| crystal | space group | functional | net magnetic moment μ [μ_B/atom] |
|---|---|---|---|
| CaY2In | P4/mmm | r2SCAN | 0.00 |
| Fe4Ni3Pt4 | Immm | r2SCAN | 1.46 |
| K2Cd2PuTe4 | C2/m | r2SCAN+rVV10 | 0.00 |
| C6H10CoN2O8 | C2/c | r2SCAN+U+rVV10 | 0.00 |
| Ra2MnB6O12 | R-3 | r2SCAN+U | 0.24 |
| V3Mn2Al3 | Immm | r2SCAN | 0.50 |
| Na4Y3UTe8 | R-3m | r2SCAN+rVV10 | 0.00 |
| ScNi9Al2 | P4/mmm | r2SCAN | 0.19 |
| NiPt6Cu2 | Fmmm | r2SCAN | 0.00 |
| Y2AgGe | P2_1/m | r2SCAN | 0.20 |
| Zn2NiV3O8 | C2 | r2SCAN+U | 0.00 |
| Ag2MgGaS4 | I-4 | r2SCAN | 0.07 |
| SrNiUS4 | P2_1/m | r2SCAN | 0.17 |
| C16H20MnN2O18 | P-1 | r2SCAN+U+rVV10 | 0.09 |
| TiV2Te6 | P-1 | r2SCAN+rVV10 | 0.31 |
| Zr5CoAu2 | Pbam | r2SCAN | 0.00 |
| SrNiF4 | I4/mcm | r2SCAN+U | 0.33 |
| MnFe3 | I4/mmm | r2SCAN | 2.93 |
| Y5NiIn2 | Pbam | r2SCAN | 0.03 |
| LiV2Br8 | C2/m | r2SCAN+U+rVV10 | 0.27 |
| C6H6CuN8O4 | P2_1/c | r2SCAN+rVV10 | 0.04 |
| MnGeO | Pmn2_1 | r2SCAN | 0.00 |
| ScNiPt2 | P4/mmm | r2SCAN | 0.16 |
| Ba3Sc2O7 | I4/mmm | r2SCAN | 0.17 |